KTlI2 (R-3m, #166)
functional: hybrid DFT (HSE06)
theoretical minimum vertical band gap: 3.817 eV

KPbP (P6_3mc, #186), (11-20) surface, film thickness 8.3 Å
functional: SCAN+rVV10
E_vac − E_CBM: 2.70 eV